First-principles data

1. NaBaNpCl6 (P-31c): r²SCAN+rVV10 electron density-of-states effective mass 20 m_e, effective density of states in the conduction band at 300 K 2.3e+21 cm⁻³, energy of the next same-spin conduction band above the lowest conduction band 0.00 eV, valence-band density-of-states effective mass 21 m_e, effective density of states in the valence band at 300 K 2.4e+21 cm⁻³, separation of the two highest valence bands in the VBM spin channel 0.00 eV
2. Li2TiN2 (P-3m1): r²SCAN electron density-of-states effective mass 2.6 m_e, effective density of states in the conduction band at 300 K 1e+20 cm⁻³, energy separation to the next conduction band 1.75 eV, effective hole mass 0.50 m_e, valence-band density-of-states effective mass 1.3 m_e, effective density of states in the valence band at 300 K 3.7e+19 cm⁻³
3. SrGeN2 (I-42d): r²SCAN electron density-of-states effective mass 0.31 m_e, effective density of states in the conduction band at 300 K 4.2e+18 cm⁻³, energy separation to the next conduction band 0.79 eV, effective hole mass 1.4 m_e, valence-band density-of-states effective mass 2.1 m_e, effective density of states in the valence band at 300 K 7.7e+19 cm⁻³
4. Cs2AgCmI6 (Fm-3m): r²SCAN+rVV10 electron density-of-states effective mass 20 m_e, effective density of states in the conduction band at 300 K 2.2e+21 cm⁻³, energy of the next same-spin conduction band above the lowest conduction band 0.05 eV, effective hole mass 0.55 m_e, valence-band density-of-states effective mass 1.7 m_e, effective density of states in the valence band at 300 K 5.3e+19 cm⁻³
5. Mg6ZnMnO8 (P4/mmm): r²SCAN+U electron density-of-states effective mass 0.35 m_e, effective density of states in the conduction band at 300 K 5.2e+18 cm⁻³, energy of the next same-spin conduction band above the lowest conduction band 1.92 eV, effective hole mass 2.5 m_e, valence-band density-of-states effective mass 7.4 m_e, effective density of states in the valence band at 300 K 5.1e+20 cm⁻³
6. apatite-type calcium fluorovanadate: r²SCAN electron density-of-states effective mass 14 m_e, effective density of states in the conduction band at 300 K 1.4e+21 cm⁻³, energy separation to the next conduction band 0.00 eV, effective hole mass 13 m_e, valence-band density-of-states effective mass 15 m_e, effective density of states in the valence band at 300 K 1.5e+21 cm⁻³
7. FrPrSe4 (P4/nbm): r²SCAN+rVV10 electron density-of-states effective mass 1.6 m_e, effective density of states in the conduction band at 300 K 5.2e+19 cm⁻³, energy separation to the next conduction band 0.36 eV, effective hole mass 0.48 m_e, valence-band density-of-states effective mass 1.2 m_e, effective density of states in the valence band at 300 K 3.2e+19 cm⁻³
8. NiTi4(PO4)6 (R-3): r²SCAN+U electron density-of-states effective mass 15 m_e, effective density of states in the conduction band at 300 K 1.5e+21 cm⁻³, energy of the next same-spin conduction band above the lowest conduction band 0.00 eV, energy separation to the opposite-spin conduction band minimum 0.00 eV, effective hole mass 2.2 m_e, valence-band density-of-states effective mass 2.5 m_e
9. half-Heusler LuNiBi: r²SCAN electron density-of-states effective mass 2.7 m_e, effective density of states in the conduction band at 300 K 1.1e+20 cm⁻³, energy separation to the next conduction band 1.30 eV, effective hole mass 0.24 m_e, valence-band density-of-states effective mass 0.75 m_e, effective density of states in the valence band at 300 K 1.6e+19 cm⁻³
10. C3S8 (P-1): r²SCAN+rVV10 electron density-of-states effective mass 2.7 m_e, effective density of states in the conduction band at 300 K 1.1e+20 cm⁻³, energy separation to the next conduction band 0.18 eV, effective hole mass 1.5 m_e, valence-band density-of-states effective mass 2.2 m_e, effective density of states in the valence band at 300 K 8.2e+19 cm⁻³
11. terbium iron borate (TbFe3(BO3)4) (P3_121): r²SCAN+U electron density-of-states effective mass 23 m_e, effective density of states in the conduction band at 300 K 2.7e+21 cm⁻³, energy of the next same-spin conduction band above the lowest conduction band 0.00 eV, effective hole mass 4.4 m_e, valence-band density-of-states effective mass 4.2 m_e, effective density of states in the valence band at 300 K 2.2e+20 cm⁻³
12. Li(NH3)B3H8 (Cc): r²SCAN+rVV10 electron density-of-states effective mass 1.8 m_e, effective density of states in the conduction band at 300 K 5.8e+19 cm⁻³, energy separation to the next conduction band 0.40 eV, effective hole mass 6.3 m_e, valence-band density-of-states effective mass 13 m_e, effective density of states in the valence band at 300 K 1.2e+21 cm⁻³
13. Mg2TaN3 (Cmc2_1): r²SCAN electron density-of-states effective mass 1.3 m_e, effective density of states in the conduction band at 300 K 3.6e+19 cm⁻³, energy separation to the next conduction band 0.64 eV, effective hole mass 1.8 m_e, valence-band density-of-states effective mass 5.5 m_e, effective density of states in the valence band at 300 K 3.2e+20 cm⁻³
14. CsCN5 (P21/c): r²SCAN electron density-of-states effective mass 16 m_e, effective density of states in the conduction band at 300 K 1.5e+21 cm⁻³, energy separation to the next conduction band 0.00 eV, valence-band density-of-states effective mass 32 m_e, effective density of states in the valence band at 300 K 4.6e+21 cm⁻³, valence-band separation E_v1 − E_v2 0.00 eV
15. Tl3TaSe3S (R3m): r²SCAN+rVV10 electron density-of-states effective mass 2.8 m_e, effective density of states in the conduction band at 300 K 1.2e+20 cm⁻³, energy separation to the next conduction band 0.04 eV, effective hole mass 0.75 m_e, valence-band density-of-states effective mass 2.0 m_e, effective density of states in the valence band at 300 K 6.9e+19 cm⁻³
16. CsAg2PSe4 (I222): r²SCAN+rVV10 electron density-of-states effective mass 0.90 m_e, effective density of states in the conduction band at 300 K 2.2e+19 cm⁻³, energy separation to the next conduction band 1.29 eV, effective hole mass 0.46 m_e, valence-band density-of-states effective mass 0.45 m_e, effective density of states in the valence band at 300 K 7.7e+18 cm⁻³